Q: What does r2SCAN+rVV10 give for Ba2AgAuSb2 (#187)?
A: The stiffness coefficient c11 is 112 GPa, the stiffness coefficient c12 is 41.8 GPa, the stiffness coefficient c13 is 25.3 GPa, the stiffness coefficient c33 is 62.1 GPa and the stiffness coefficient c44 is 27.9 GPa.

Q: What does r2SCAN+rVV10 give for Tl10Hg3Cl16 (#87)?
A: The stiffness coefficient c11 is 32.4 GPa, the stiffness coefficient c12 is 14.8 GPa, the stiffness coefficient c13 is 19.2 GPa, the stiffness coefficient c33 is 33.9 GPa, the stiffness coefficient c44 is 7.0 GPa and the stiffness coefficient c66 is 10.2 GPa.

Task: estimate the DFT-r2SCAN result for Sc4HfAl2 (#166).
Answer: stiffness coefficient c11 131 GPa, stiffness coefficient c12 69.8 GPa, stiffness coefficient c13 32.1 GPa, stiffness coefficient c33 122 GPa, stiffness coefficient c44 50.4 GPa and stiffness coefficient c14 18.8 GPa

Q: What does DFT-r2SCAN give for MgTiB4 (#71)?
A: The stiffness coefficient c44 is 151 GPa, the stiffness coefficient c55 is 162 GPa and the stiffness coefficient c66 is 256 GPa.

Q: What does r2SCAN+rVV10 give for C14H6CoKN2O8 (I41/a)?
A: The stiffness coefficient c16 is 5.5 GPa.

Task: estimate the r2SCAN+U result for La16Ni8O33 (#82).
Answer: stiffness coefficient c11 234 GPa, stiffness coefficient c12 38.2 GPa, stiffness coefficient c13 104 GPa, stiffness coefficient c33 253 GPa, stiffness coefficient c44 75.8 GPa and stiffness coefficient c66 42.9 GPa

Q: What does DFT-r2SCAN give for V2Rh3Pd (#65)?
A: The stiffness coefficient c44 is 137 GPa, the stiffness coefficient c55 is 161 GPa and the stiffness coefficient c66 is 154 GPa.

Task: estimate the DFT-r2SCAN result for CaPdPtSi2 (#119).
Answer: stiffness coefficient c11 190 GPa, stiffness coefficient c12 67.2 GPa, stiffness coefficient c13 97.6 GPa, stiffness coefficient c33 203 GPa, stiffness coefficient c44 60.9 GPa and stiffness coefficient c66 17.1 GPa

Task: estimate the DFT-r2SCAN result for rubidium graphite (#70).
Answer: stiffness coefficient c11 626 GPa, stiffness coefficient c12 84.7 GPa, stiffness coefficient c13 5.6 GPa, stiffness coefficient c22 626 GPa, stiffness coefficient c23 6.2 GPa and stiffness coefficient c33 48.0 GPa

Task: estimate the DFT-r2SCAN result for V9S8 (P1).
Answer: stiffness coefficient c11 132 GPa, stiffness coefficient c12 28.4 GPa, stiffness coefficient c13 29.1 GPa, stiffness coefficient c22 132 GPa, stiffness coefficient c23 18.1 GPa and stiffness coefficient c33 175 GPa

Q: What does r2SCAN+rVV10 give for YZrSb2 (#166)?
A: The stiffness coefficient c11 is 137 GPa, the stiffness coefficient c12 is 41.8 GPa, the stiffness coefficient c13 is 65.2 GPa, the stiffness coefficient c33 is 117 GPa, the stiffness coefficient c44 is 69.6 GPa and the stiffness coefficient c14 is 31.0 GPa.

Q: What does r2SCAN+rVV10 give for K2GeSe3 (P-1)?
A: The stiffness coefficient c11 is 37.4 GPa, the stiffness coefficient c12 is 7.7 GPa, the stiffness coefficient c13 is 8.4 GPa, the stiffness coefficient c22 is 35.1 GPa, the stiffness coefficient c23 is 14.9 GPa and the stiffness coefficient c33 is 31.2 GPa.

Q: What does DFT-r2SCAN give for HfAgB (#63)?
A: The stiffness coefficient c11 is 267 GPa, the stiffness coefficient c12 is 123 GPa, the stiffness coefficient c13 is 124 GPa, the stiffness coefficient c22 is 233 GPa, the stiffness coefficient c23 is 99.2 GPa and the stiffness coefficient c33 is 347 GPa.

Task: estimate the DFT-r2SCAN result for Mn3Rh4Al (#47).
Answer: stiffness coefficient c44 81.8 GPa, stiffness coefficient c55 115 GPa and stiffness coefficient c66 116 GPa

Q: What does DFT-r2SCAN give for SrAu2F8 (#82)?
A: The stiffness coefficient c11 is 43.2 GPa, the stiffness coefficient c12 is 24.5 GPa, the stiffness coefficient c13 is 21.4 GPa, the stiffness coefficient c33 is 32.3 GPa, the stiffness coefficient c44 is 8.6 GPa and the stiffness coefficient c66 is 14.8 GPa.

Q: What does DFT-r2SCAN give for NaTl3Cu4Te2O12 (C2/m)?
A: The stiffness coefficient c46 is -5.4 GPa.

Task: estimate the r2SCAN+U result for SnW3(PO4)6 (P1).
Answer: stiffness coefficient c11 109 GPa, stiffness coefficient c12 17.4 GPa, stiffness coefficient c13 46.3 GPa, stiffness coefficient c22 111 GPa, stiffness coefficient c23 50.0 GPa and stiffness coefficient c33 75.6 GPa

Q: What does DFT-r2SCAN give for Ca3MgPt3 (#63)?
A: The stiffness coefficient c11 is 112 GPa, the stiffness coefficient c12 is 53.6 GPa, the stiffness coefficient c13 is 52.8 GPa, the stiffness coefficient c22 is 98.4 GPa, the stiffness coefficient c23 is 56.2 GPa and the stiffness coefficient c33 is 110 GPa.

Q: What does r2SCAN+rVV10 give for Bi(HSeO3)(SeO3) (#36)?
A: The stiffness coefficient c44 is 2.3 GPa, the stiffness coefficient c55 is 1.0 GPa and the stiffness coefficient c66 is 12.2 GPa.

Q: What does DFT-r2SCAN give for Sr2Ag4InGe3 (#115)?
A: The stiffness coefficient c11 is 99.1 GPa, the stiffness coefficient c12 is 33.0 GPa, the stiffness coefficient c13 is 55.6 GPa, the stiffness coefficient c33 is 96.3 GPa, the stiffness coefficient c44 is 26.9 GPa and the stiffness coefficient c66 is 25.4 GPa.

Task: estimate the r2SCAN+rVV10 result for LaInAs (#129).
Answer: stiffness coefficient c11 99.8 GPa, stiffness coefficient c12 64.7 GPa, stiffness coefficient c13 15.4 GPa, stiffness coefficient c33 169 GPa, stiffness coefficient c44 15.2 GPa and stiffness coefficient c66 61.5 GPa

Q: What does DFT-r2SCAN give for Mg2Ir2Si3 (C2/m)?
A: The stiffness coefficient c44 is 94.7 GPa, the stiffness coefficient c55 is 86.1 GPa, the stiffness coefficient c66 is 56.7 GPa, the stiffness coefficient c15 is 18.8 GPa, the stiffness coefficient c25 is -4.1 GPa and the stiffness coefficient c35 is 53.5 GPa.

Task: estimate the r2SCAN+rVV10 result for Ba2Ag2Se3 (#12).
Answer: stiffness coefficient c46 1.7 GPa

Q: What does DFT-r2SCAN give for bikitaite (LiAlSi2O6·H2O) (#1)?
A: The stiffness coefficient c11 is 115 GPa, the stiffness coefficient c12 is 20.4 GPa, the stiffness coefficient c13 is 28.6 GPa, the stiffness coefficient c22 is 125 GPa, the stiffness coefficient c23 is 43.6 GPa and the stiffness coefficient c33 is 99.8 GPa.

Task: estimate the DFT-r2SCAN result for Mg2Au4AlSn (#166).
Answer: stiffness coefficient c11 143 GPa, stiffness coefficient c12 85.1 GPa, stiffness coefficient c13 71.7 GPa, stiffness coefficient c33 104 GPa, stiffness coefficient c44 12.0 GPa and stiffness coefficient c14 -15.0 GPa

Task: estimate the DFT-r2SCAN result for Sc6Se5 (#12).
Answer: stiffness coefficient c46 15.0 GPa

Q: What does r2SCAN+rVV10 give for sodium tetrachloroiodate (#15) (remark: elastically unstable)?
A: The stiffness coefficient c44 is 1.4 GPa, the stiffness coefficient c55 is 3.0 GPa, the stiffness coefficient c66 is -1.0 GPa, the stiffness coefficient c15 is 2.3 GPa, the stiffness coefficient c25 is -1.8 GPa and the stiffness coefficient c35 is -0.3 GPa.

Q: What does r2SCAN+rVV10 give for CH5PO3N2 (#2)?
A: The stiffness coefficient c45 is -1.4 GPa, the stiffness coefficient c46 is -1.6 GPa and the stiffness coefficient c56 is -4.1 GPa.

Task: estimate the DFT-r2SCAN result for ScTi9N9 (P-1).
Answer: stiffness coefficient c44 166 GPa, stiffness coefficient c55 171 GPa, stiffness coefficient c66 177 GPa, stiffness coefficient c14 -3.2 GPa, stiffness coefficient c15 -8.1 GPa and stiffness coefficient c16 13.6 GPa

Q: What does DFT-r2SCAN give for Sr2NdCu2GaO7 (#46)?
A: The stiffness coefficient c44 is 65.0 GPa, the stiffness coefficient c55 is 52.0 GPa and the stiffness coefficient c66 is 57.1 GPa.

Task: estimate the r2SCAN+rVV10 result for ordered Ba0.2Ca0.8Te (#12).
Answer: stiffness coefficient c44 21.8 GPa, stiffness coefficient c55 27.5 GPa, stiffness coefficient c66 34.6 GPa, stiffness coefficient c15 -4.0 GPa, stiffness coefficient c25 -8.0 GPa and stiffness coefficient c35 11.1 GPa

Q: What does DFT-r2SCAN give for Rb2LiGaF6 (#166)?
A: The stiffness coefficient c11 is 83.7 GPa, the stiffness coefficient c12 is 30.0 GPa, the stiffness coefficient c13 is 24.0 GPa, the stiffness coefficient c33 is 98.1 GPa, the stiffness coefficient c44 is 22.5 GPa and the stiffness coefficient c14 is 2.8 GPa.